Q: What does DFT (PBEsol) give for TiRu<sub>2</sub>NbO<sub>8</sub> (Cmmm, #65)?
A: The DOS within ~0.4 eV of E<sub>F</sub> is 0.533 states/eV per atom, the spin polarisation of the electronic states near the Fermi level is -12.67 % and the largest on-site spin moment is 0.492 μB.

Q: What does DFT (r2SCAN) give for a neutral vacant Mg site (next to 2 Au and 10 Mg) in Mg<sub>5</sub>Au (R32, #155) (24-atom supercell)?
A: The DOS within ~0.4 eV of E<sub>F</sub> is 0.341 states/eV per atom.

Task: estimate the PBE+D3 result for Bi<sub>3</sub>Se<sub>4</sub> (R-3m, #166).
Answer: DOS within ~0.4 eV of E<sub>F</sub> 0.336 states/eV per atom

Q: What does DFT (PBEsol) give for a neutral vacant vanadium site in Heusler VCo<sub>2</sub>Al (32-atom supercell)?
A: The DOS within ~0.4 eV of E<sub>F</sub> is 0.753 states/eV per atom, the total magnetization of the cell is 10.94 μB and the largest on-site spin moment is 0.769 μB.

Q: What does DFT (PBEsol) give for Rb substituting for Ba in BaSrSi4 (P2/m) (1 in 4)?
A: The DOS within ~0.4 eV of E<sub>F</sub> is 0.292 states/eV per atom.

Task: estimate the DFT (PBEsol) result for neutral interstitial Pd in Ir<sub>2</sub>PtPdSi<sub>4</sub> (Pm, #6) (32-atom supercell).
Answer: DOS within ~0.4 eV of E<sub>F</sub> 0.191 states/eV per atom

Q: What does DFT (PBEsol) give for a substitutional Ga impurity at the Tl site in Zr<sub>3</sub>Tl (Pm-3n, #223) (1/8 substitution)?
A: The DOS within ~0.4 eV of E<sub>F</sub> is 0.979 states/eV per atom.

Task: estimate the DFT (r2SCAN) result for neutral He at an interstitial site in Na<sub>2</sub>NBr (P-6m2, #187) (32-atom supercell).
Answer: DOS within ~0.4 eV of E<sub>F</sub> 0.318 states/eV per atom